{"formula": "Au", "sg": "Fm-3m", "case": "In on Au's site", "xc": "r²SCAN", "remark": "the same calculation in PBEsol missed its lab check", "isotropic principal value of the elastic dipole (positive if it expands the crystal) [eV]": 2.9}
{"formula": "HZO (HfZrO4)", "sg": "No. 7", "case": "Al-on-Hf substitution, polar orthorhombic phase, Hf and Zr in alternate (001) planes, charge 0, spin 1/2, about C1 symmetry, nucleus: Hf with 7 O at 2.01 to 2.44 Å, 2.44 Å from the atom with the most spin", "xc": "r2SCAN on HSE06 geometries", "remark": "a lower, rearranged state exists; the isotropic part lacks core polarization", "isotropic ¹⁷⁷Hf hyperfine coupling a [MHz]": -10.6, "axial ¹⁷⁷Hf hyperfine coupling b (A∥ = a + 2b) [MHz]": -0.28}
{"formula": "amorphous In-Ga-Zn-O (In:Ga:Zn = 1:3:6)", "case": "In atom (neighbours O at 2.03, 2.06, 2.09 and 2.14 Å; nearest metal Zn at 3.19 Å; 5.13 Å from the defect) at an O vacancy (charge +1; the missing O was bonded to 4 Zn; nearest metals Zn at 1.9 Å, Zn at 2.0 Å, Zn at 2.3 Å, Zn at 2.5 Å and Zn at 2.6 Å)", "xc": "HSE06 on r2SCAN geometries", "remark": "a learned potential made the glass; it may ionize in a larger cell; this form is never the stable one in HSE06", "net s spin on the atom (in its PAW sphere) [electrons]": 0.005, "net p spin on the atom (in its PAW sphere) [electrons]": 0.001, "net d spin on the atom (in its PAW sphere) [electrons]": 0.000}
{"formula": "a shorted capacitor of polar (Pca21) Hf0.5Zr0.5O2 (001) between VN(110) electrodes", "case": "8 cation planes thick, ordered alloy, rock-salt VN strained to fit the film, single domain, polarization counted from cubic fluorite", "xc": "spin-polarized r2SCAN+rVV10 on geometries relaxed without spin", "remark": "the same calculation in r2SCAN+rVV10 missed its lab check; the electrode is strained by up to 6.4%; an electrode reconstructed; an interface reacted; includes any change in the interface's bonding", "change in the electron barrier on polarization switching (pointing away from the electrode minus toward it) [eV]": 0.34}
{"formula": "stack of MoS2, MoS2 and WS2 (bottom to top) in AbA CaC BcB stacking", "case": "atomic planes listed from the bottom, A/B/C for anions, layers strained to share one in-plane unit cell", "xc": "LDA", "remark": "not checked against measurements; the LDA lacks long-range dispersion", "interlayer binding energy (per interface) [meV/Å²]": 12.63}
{"formula": "(101) surface of α-cristobalite SiO2 with 4.9 Q³ silanols/nm²", "case": "band of the bend of OH bonded to Hf and Si (one mode per cell) at the reacting site after the step Hf-O-H* + ZrCl4 → Hf-O-ZrCl3* + HCl (earlier: HfCl4 binds at O-H and loses Cl as HCl, then H2O replaces the grafted group's Cl with OH, releasing HCl (three times)), cell area 1.6 nm²", "xc": "r2SCAN+rVV10", "remark": "such values missed their lab check in r2SCAN+rVV10; the product may have lower forms", "harmonic wavenumber [cm-1]": 1113, "harmonic wavenumber with D in place of H [cm-1]": 870}
{"formula": "4H-silicon carbide", "case": "B interstitial, 4H polytype, charge 0, spin 1/2, about Cs symmetry, nucleus: C with 4 Si at 1.84 to 1.91 Å, 2.63 Å from the atom with the most spin, mean of 2 alike", "xc": "r2SCAN on HSE06 geometries", "remark": "this charge is never the stable one", "net spin on the atom (in its Voronoi cell) [electrons]": 0.029}
{"formula": "Si(001)-(2×1):H at an in-plane strain of +3.0%", "case": "reaction SiCl2(g) + H* → SiHCl2* (insertion in a surface bond) at a surface Si atom, 2.51 nm² surface cell", "xc": "r2SCAN+rVV10", "zero-point correction to the activation barrier (from the adsorbed state) [eV]": -0.02, "zero-point correction to the transition-state energy (relative to the separated reactants) [eV]": -0.01, "zero-point correction to the adsorption energy before reaction [eV]": 0.01, "zero-point correction to the reaction energy (from the separated reactants to the product) [eV]": 0.07}
{"formula": "ZrO2:(Al,F) in the polar Pca2₁ phase, 12.5% cation-site Al and 6.25% anion-site F", "case": "zero stress, one Zr28Al4O60F4 special quasirandom structure (SQS)", "xc": "r2SCAN+rVV10", "remark": "the polar phase is strongly distorted; a more distorted form of the stress-free polar phase is lower", "mean Bader charge of Al [e]": 2.61, "mean Bader charge of Zr [e]": 2.69, "mean Bader charge of O [e]": -1.37, "mean Bader charge of F [e]": -0.86}
{"formula": "BiAlO3 (4H)", "case": "stress-free, space group Cmc21", "xc": "r2SCAN+rVV10", "remark": "not checked against measurements; the 4H hexagonal cell's phonons weren't tested", "shortest lattice constant [Å]": 5.444, "middle lattice constant [Å]": 5.444, "longest lattice constant [Å]": 9.530, "volume per formula unit [Å³]": 62.67, "largest displacement from an ideal site [Å]": 1.02}
{"formula": "adsorbed NO on Al/Ir-terminated IrAl(110)", "xc": "detailed balance with unit sticking on rev-vdW-DF2", "remark": "this method missed its lab check on binding energies", "log10 of the desorption rate constant in s⁻¹ (200 °C)": -4.4, "log10 of the desorption rate constant in s⁻¹ (300 °C)": -0.9, "log10 of the desorption rate constant in s⁻¹ (400 °C)": 1.6}
{"formula": "β-silicon nitride", "case": "Mg-on-Si substitution next to an O-on-N substitution, lowest-energy structure taken separately for each charge", "xc": "HSE06", "remark": "the supercell may bias an open shell's anisotropy; a charge isn't stable at this strain; not checked against measurements", "transition level above the valence band top at -2% biaxial strain in the (001) plane (+1/0) [eV]": -0.004}